Simulation summary

formula	symmetry	system	method	remark	result
HBr-induced splitting of InCl2(H2O)-AsH2 (InAs model cluster) at its In–As bond under aqueous conditions	-	3 further explicit waters, etchant at 1 mol/L, its parts already together, a path on which the metal first binds the new group	ωB97M-V/C-PCM//B3LYP-D4	this method missed its lab check; includes the metal's uptake of water; the metal may hold too few waters	relative Gibbs energy of the pre-reactive complex (25 °C, separated reactants as zero) 20.7 kJ mol⁻¹; ΔG of TS1 for In-Br bond formation at 25 °C with respect to the separate reactants 32.7 kJ mol⁻¹; Gibbs energy change at 25 °C from the separated reactants to the first intermediate (bond uncleaved, metal bearing a new group other than water) -9.2 kJ mol⁻¹; Gibbs energy ΔG of transition state 2 (transfer of hydrogen) relative to the infinitely separated reactants at 25 °C 46.7 kJ mol⁻¹; ΔG of the second intermediate vs. separated reactants (bond intact, new ligand other than H2O on the metal, 25 °C) -11.4 kJ mol⁻¹; relative Gibbs energy of TS3 (In-As scission, 25 °C, separated reactants = 0) -10.8 kJ mol⁻¹
pair of neutral Al and Bi atoms in vacuum	-	lowest electronic state found, relative to the separate atoms	scalar-relativistic Hartree-Fock	not checked against measurements; lacks spin-orbit coupling, which matters here	E_int at R = 1 Å 140.3 eV; E_int at R = 1.1 Å 91.64 eV; E_int at R = 1.2 Å 61.35 eV; E_int at R = 1.3 Å 41.89 eV; E_int at R = 1.4 Å 28.97 eV; E_int at R = 1.5 Å 20.16 eV
InGaZnO4 in a low-density amorphous state at 5.53 g/cm³	-	O atom (bonded to 2 Ga and 1 Zn; 2.94 Å from the defect) at interstitial H (charge -1; as a hydroxyl; nearest metals Zn at 2.4 Å, Zn at 2.4 Å, Ga at 2.5 Å, In at 2.9 Å and Ga at 2.9 Å)	r2SCAN	such values missed their lab check; a learned potential made the glass; metals trap two of the electrons, and in HSE06 such forms are almost never as stable as charge +1; includes a lasting rearrangement of the glass	¹⁷O NMR quadrupolar coupling parameter C_Q 4.24 MHz; electric field gradient asymmetry parameter 0.54
protonolysis reaction SiHCl3(g) + CH3CH(CH3)OH(g) → SiCl3OCH(CH3)2(g) + H2(g)	-	-	ωB97X-D3(BJ)	-	ΔrS(298 K, 1 bar) -56.4 J/(mol K); zero-point energy correction to the reaction enthalpy -19.0 kJ mol⁻¹
cubic Y2O3	Ia-3	vacancy of Y, charge 0, spin 1/2, on the Y site with 6 O at a mean 2.28 Å, about C2 symmetry, nucleus: Y with 6 O at 2.19 to 2.61 Å, 2.61 Å from the atom with the most spin, mean of 2 alike	DD-PBE0 on HSE06 geometries	the isotropic part lacks core polarization	⁸⁹Y Fermi contact coupling a_iso 1.35 MHz; anisotropic ⁸⁹Y hyperfine parameter b (A∥ = a + 2b) -0.21 MHz
Ti substituting for Al at the Σ5 (310)[001] symmetric tilt grain boundary in IrAl with the CsCl structure	-	one solute atom per 0.85 nm²	r2SCAN	not checked against measurements	Rice-Wang ΔW_sep per solute, no solute migration to a better surface site after cleavage (< 0 embrittling) 0.62 eV; change in work of separation per unit area (solute left in its as-cleaved position) 0.12 J m⁻²; FS segregation energy of the solute from a substitutional site in bulk IrAl, solute remaining at the site exposed by cleavage (negative = bound) 0.02 eV
SiGe (F-43m) with N on 3.7% of the Ge sites (8.7×10²⁰ cm⁻³)	-	ordered alloy, periodic array of neutral dopants, at the undoped r2SCAN lattice, site symmetry 3m	r2SCAN	not checked against measurements; another form is close in energy, and other methods may prefer it	average distance from N to its nearest neighbors 2.192 angstrom; shortest distance from N to an atom in its first coordination shell 1.859 angstrom; largest distance from N to a nearest neighbor 3.192 angstrom; N off-centering distance 0.59 angstrom; spin magnetic moment per dopant atom 0.97 μB; ⟨dNN⟩ of the replaced atom in the pure host 2.402 angstrom
aqueous [Cu(C2O4)2]³⁻	-	T-shaped, singlet, ligand bound by 3 carboxyl O; ligand, in any protonation state: oxalate	ωB97M-V/SMD//B3LYP-D4 with 12 explicit outer waters	-	net intrinsic atomic orbital charge of the outer-sphere water molecules -0.66 e